Calculated properties

Calculations on a Ga atom (bonded to 4 O; 3.06 Å from the defect) at an O vacancy holding two H (charge +2; as one H on metal and a hydroxyl; the missing O was bonded to 3 Ga; nearest metals Ga at 1.8 Å, Ga at 1.9 Å, Ga at 2.3 Å, Ga at 3.0 Å and Ga at 3.7 Å) in Ga2O3 (amorphous) with HSE06 on r²SCAN geometries (remark: such values missed their lab check; a learned potential made the glass) yield a ⁷¹Ga quadrupole coupling constant (C_Q) of -16.8 MHz. With HSE06 on r²SCAN geometries, we obtain for a Ga atom (bonded to 4 O; 3.30 Å from the defect) at an O vacancy (charge +2; the missing O was bonded to 2 Ga and 1 Zn; nearest metals Zn at 1.7 Å, Ga at 2.2 Å, Ga at 2.6 Å, Ga at 3.1 Å and Zn at 3.1 Å) in Ga-Zn-O in the amorphous phase (Ga:Zn at. ratio 2:1) (remark: such values missed their lab check; a learned potential made the glass; includes a lasting rearrangement of the glass) a ⁷¹Ga quadrupole coupling constant (C_Q) of 19.7 MHz.